crystal & space group & system & functional & remark & theoretical energy gap [eV] \\
\hline
cubic perovskite CaO3Zr & - & - & r²SCAN & - & 3.90 \\
ordered InSeTe0.5S0.5 & C2/m & SL with (m, n) = (2, 2) & sX-LDA & doubtful: the gap is so narrow that the bands may be crossed or inverted & 0.14 \\